Simulation summary

transition-state theory on ωB97M-V//r2SCAN+rVV10 predicts that HCl adsorbed on a full inhibitor layer of acetic acid (bound by AcOH + OH* → C2H3O2* + H2O; 0.7 per nm²) on methylated amorphous SiO2 (a model of SiOCH), with 2.8 Si-CH3 and 1.4 OH per nm² (1.45 nm² cell) (remark: r2SCAN+rVV10 missed its lab check on layers' densities and losses; one patch of a glass that a learned potential made; the slab may have a lower form) has an activation energy of non-dissociative desorption at 250 °C (Arrhenius) of 0.28 eV, a 150 °C rate constant for desorption as the intact molecule, as log10(k/s⁻¹) of 11.3, a 250 °C rate constant for desorption as the intact molecule, as log10(k/s⁻¹) of 12.0, a 350 °C rate constant for desorption as the intact molecule, as log10(k/s⁻¹) of 12.4 and a 450 °C rate constant for desorption as the intact molecule, as log10(k/s⁻¹) of 12.7.
transition-state theory on r2SCAN+rVV10 gives Mo(C6H6)2 adsorbed on a full inhibitor layer of acetylacetone (enol) (bound by Hacac + NH2* → C5H7O2* + NH3; 3.4 per nm²) on a-Si3N4 surface bearing 4.3 NH2 groups and 4.3 NH groups per nm² (A = 1.16 nm² per cell) (remark: not checked against measurements; a structure isn't fully relaxed; one patch of a glass that a learned potential made; the slab has a lower form; with estimated vibrations) an activation energy of non-dissociative desorption at 250 °C (Arrhenius) of 0.51 eV, a log₁₀ of the Arrhenius prefactor for desorption of the intact molecule, in s⁻¹, at 250 °C of 16.4, a 150 °C rate constant for desorption as the intact molecule, as log10(k/s⁻¹) of 10.3, a 250 °C rate constant for desorption as the intact molecule, as log10(k/s⁻¹) of 11.5 and a 350 °C rate constant for desorption as the intact molecule, as log10(k/s⁻¹) of 12.3.